Calculated properties

With optB88-vdW//rev-vdW-DF2, we obtain for ZrBr (R-3m, #166) (remark: not checked against measurements) a formation enthalpy (from solid Zr and Br₂ gas) of -1.24 eV atom⁻¹.
Calculations on one HCl molecule in non-crystalline SiO2 with 1 mol of OH per 6 mol of Si (simulation cell Si36O75H6) (most favorable site in one cell, center to nearest glass atom 2.49 Å before insertion, shortest contact after insertion 1.69 Å for H–O, no thermal motion) with r²SCAN+rVV10 (remark: the glass is a bond-switching model) yield an overall charge on the molecule by Bader partitioning of 0.00 e, an intramolecular bond distance of 1.329 Å, a displacement of the most displaced atom of the amorphous host of 1.11 Å and a glass strain energy of 0.15 eV.
Calculations on aqueous [Ga(C2H4NO2)(OH)(H2O)3]⁺ (octahedral, singlet, ligand bound by 1 amine N and 1 carboxyl O; ligand, in any protonation state: glycinate) with ωB97M-V/SMD//B3LYP-D4 with no outer waters yield a partial charge on Ga from IAO population analysis of 1.32 e, an intrinsic atomic orbital charge on the glycinate ligand of -0.39 e, an IAO charge per coordinated H2O (avg.) of 0.21 e, a q_IAO(OH ligand) of -0.56 e and an intrinsic atomic orbital (IAO) charge of the most positive hydrogen of 0.445 e.
With transition-state theory on HSE06-D3(BJ)//r²SCAN+rVV10, we obtain for the reaction [C4H9S]* + Ru(EtCp)2 → EtCp* + [C4H9S]Ru(EtCp)* (Ru(EtCp)2 = bis(ethylcyclopentadienyl)ruthenium) at a full inhibitor layer of butanethiol (bound by BuSH + OH* → C4H9S* + H2O; 3.0 per nm²), less one molecule per cell, on m-ZrO2(-111) hydroxylated with 4.5 bridging OH nm⁻² (1.33 nm² periodic slab, gas held at 10 Pa) (remark: not checked against measurements; from a constrained structure, not a true saddle; the product can fall back, so it assumes a further step that takes 1 s; the separated products may be too high; with estimated vibrations) a log10 of the site-normalized net reaction rate in s⁻¹ at 150 °C, with competing channels neglected of -22.9, a log10 of the site-normalized net reaction rate in s⁻¹ at 250 °C, with competing channels neglected of -21.0 and a log10 of the site-normalized net reaction rate in s⁻¹ at 350 °C, with competing channels neglected of -20.0.
Calculations on a C–vacancy defect pair (C_O–V_O) in monoclinic Ga2O3 (charge 0, on the Ga site with 4 O at 1.84 to 1.87 Å, the O site with 3 Ga at 1.84 to 1.94 Å and the O site with 4 Ga at 1.87 to 2.07 Å, atom: Ga with 1 C at 1.92 Å and 4 O at 1.93 to 2.15 Å, 1.9 Å from the defect) with PBEsol ΔSCF on r²SCAN geometries (remark: such values missed their lab check, which had only other elements) yield a Ga 2p binding energy shift with respect to the corresponding site in the pristine bulk of -0.47 eV and a Ga 2p XPS chemical shift vs. the mean of all gallium sites in the defect-free crystal of -0.54 eV.
With DD-PBE0 on HSE06 geometries, we obtain for a Si vacancy (V_Si) in zinc-blende Si0.5Ge0.5 (an ordered alloy, charge +1, spin 1/2, about C3v symmetry, nucleus: Si with 4 Ge at 2.40 to 2.41 Å, 6.11 Å from the atom with the most spin, mean of 3 alike) (remark: sensitive to the k-mesh) an atomic spin population (Voronoi partitioning) of 0.018 electrons.
Calculations on an Al vacancy (V_Al) in 2H-AlN (lowest-energy structure taken separately for each charge) with DD-r²SCAN (remark: not checked against measurements) yield a min eig(Pij), elastic dipole tensor, q = -3, EF − E_VBM = 0 (positive for expansion) of -13.1 eV, an intermediate principal value of the elastic dipole tensor (positive = expansive) for charge state -3, Fermi level at the VBM of 23.3 eV and a highest elastic dipole principal value for the defect with charge -3, Fermi level at the top of the valence band (expansion positive) of 23.3 eV.
With r2SCAN, we obtain for tungsten in place of an titanium atom in amorphous Ti35Al15N50 (sample mean, one value per site) (remark: not checked against measurements; a learned potential made the glass) a substitutional energy with respect to bulk tungsten and bulk titanium of 2.96 eV.